Simulation summary

| crystal | symmetry | system | functional | remark | ²⁵Mg HFC principal component A_ii (smallest in magnitude) [MHz] | ²⁵Mg principal hyperfine coupling constant of intermediate magnitude [MHz] | largest-magnitude principal value of the ²⁵Mg hyperfine tensor [MHz] |
|---|---|---|---|---|---|---|---|
| MgO | Fm-3m | Sc on Mg's site next to a vacancy of Mg, charge 0, spin 1/2, about Cs symmetry, nucleus: Mg with 6 O at 2.01 to 2.22 Å, 2.22 Å from the atom with the most spin | HSE06 | HSE06, which gave the structure, may spread the hole too far; the isotropic part lacks core polarization | 3.88 | 6.38 | 6.38 |
| ordered Hf0.5Zr0.5O2 | No. 7 | (Mg_Hf + La_Hf) complex, polar orthorhombic phase, Hf and Zr in alternate (001) planes, charge 0, spin 1/2, about C1 symmetry, nucleus: Mg with 6 O at 2.00 to 2.27 Å, part of the defect, 3.09 Å from the atom with the most spin | HSE06 | a lower, rearranged state exists; the isotropic part lacks core polarization | 0.04 | 0.41 | 0.42 |
| GaInO4Zn | No. 10 | (W_In + Mg_Zn) complex, Ga and Zn ordered in rows, charge +1, spin 1, on the In site with 6 O at a mean 2.19 Å, about C1 symmetry, nucleus: Mg with 5 O at 1.96 to 2.21 Å, part of the defect, 3.57 Å from the atom with the most spin | HSE06 | sensitive to the k-mesh; the isotropic part lacks core polarization | -0.33 | -0.35 | -0.68 |